Computed values

A W_Pt center in L10 CoPt [P4/mmm] (1 of 16 replaced) was studied in r²SCAN, where its unit cell dimension a equals 2.674 Å, its length of lattice vector c equals 3.728 Å, its average distance from the dopant site to its 12 nearest neighbors equals 2.635 Å and its atomic volume change ΔΩ/Ω_0 equals -0.120 %.